Calculated properties

r²SCAN run on fluorite-type NiSi₂, (111) surface plane, ISPIN = 1 finished: work function φ = 4.65 eV; vs measured: NiSi2 (Fm-3m): work function = 5.03 eV
r²SCAN run on Sr₃Nb₂O₇ in Cmcm, (111) surface plane finished: work function φ = 2.07 eV
r²SCAN run on MgAu₂In₂ in Pmmn, (010) surface plane finished: work function φ = 4.42 eV
r²SCAN run on Sc₂Pd₅Ge₃ in Cmc2₁, (150) surface plane finished: work function φ = 4.04 eV
r²SCAN run on La₂NiAl₆Si₄ in R-3m, (10-17) surface plane, ISPIN = 1 finished: work function φ = 3.65 eV
r²SCAN run on BaMg₄Si₃ in P4/mmm, (102) surface plane finished: work function φ = 3.47 eV
r²SCAN run on Li3BaGe2 in C2/m, (001) surface finished: work function φ = 1.91 eV
r²SCAN run on PdTl₂ in I4/mcm, (211) surface plane finished: work function φ = 3.79 eV
r2SCAN+rVV10 run on Sc3In2Se6 in C2/m, (001) surface finished: work function φ = 4.31 eV
r2SCAN+rVV10 run on Heusler Au₂ZrIn in Fm-3m, (331) surface plane finished: work function φ = 4.59 eV
r²SCAN run on ScTiN₂ in R-3m, (01-18) surface plane finished: work function φ = 2.50 eV
r²SCAN run on Zr₂Zn₃Al in R-3m, (01-12) surface plane finished: work function φ = 3.75 eV